compound; space group; case; theory; lattice constant a [Å]; lattice constant b [Å]; lattice constant c [Å]; mean distance from the doped site to its 2 nearest neighbours [Å]; change in volume per atom [%]
orthorhombic La2 Ni1 O4; Cmce; phosphorus dopant on an oxygen site (next to 2 Ni), 6.25% P; DFT (PBEsol); 5.651; 13.02; 5.255; 2.070; 6.669